First-principles data

r²SCAN+D3(BJ) run on C4H3FeO4P (Cc) finished: formation energy from the elements = -0.6 eV atom⁻¹
BEEF-vdW run on Ag10Au2In3Sn intermetallic (Pmmm) (remark: doubtful: it includes the strain energy of another functional's geometry) finished: formation energy from the elements = 0.0 eV atom⁻¹